{"compound": "rutile-type MoO₂", "system": "(110) facet, d_slab = 6.9 Å", "measured": "MoO2 (P21/c): work function = 5.9 eV (photoemission spectroscopy)", "method": "r2SCAN meta-GGA", "workfunction [eV]": 5.8}
{"compound": "Mn₃N", "space_group": "P6̄m2", "system": "(112̄0) facet, d_slab = 5.1 Å", "method": "r2SCAN meta-GGA", "remark": "doubtful", "workfunction [eV]": 3.6}
{"compound": "V₂W", "system": "(101̄0)-cut slab, around 11 Å thick, {211} surface in the parent cubic setting, substitutional Cr on the outermost V sites", "method": "DFT (PBEsol)", "workfunction [eV]": 4.4}
{"compound": "LaYIrGa", "space_group": "Amm2", "system": "(010) facet, d_slab = 8.3 Å", "method": "HISS", "workfunction [eV]": 2.7}